DFT results

## diamond (C), Ge_C-Al_C, in its lowest form at each charge
r²SCAN results
remark: the pair may not be bound
V_rel (q = 0): 19.6 Å^3
formation energy sensitivity to equibiaxial tensile strain in the (001) plane for the defect with charge 0, ∂E_form/∂ε: -983 meV/%
rate of change of the formation energy with uniaxial-stress tensile strain along [110], q = 0, lowest value over orientations: -598 meV/%
strain sensitivity of the defect formation energy under [110] uniaxial tensile stress, signed maximum over orientations (q = 0): -372 meV/%

## Ru(0001) with a 0.25 ML p(2×2) O overlayer in hcp hollow sites, reaction InMe3 → InMe2* + Me* (dissociative adsorption), 1.01 nm² cell
r2SCAN+rVV10 results
remark: the saddle covers only a later part of the step; the saddle may be that of another motion
zero-point vibrational correction to E_a, from the start of the path: 0.01 eV
zero-point correction to E_TS, with the separated reactants as the zero of energy: 0.03 eV